r2SCAN predicts that cleavage through a sheet of Zn on Ru sites in the (0001) plane of Ru (P63/mmc) (3.95 Zn per nm² or 1 per 4 primitive cells of the plane, neutral cell, cut between atomic planes 2.13 Å apart) (remark: this method missed its lab check; r2SCAN probably overstates the clean faces' magnetism) has an E$_{seg}$ per Zn atom (bulk → relaxed cleavage surface, negative values weaken cohesion) of -1.29 eV and a relative shift of the relaxed separation work from the pure-crystal value of -14.2 %.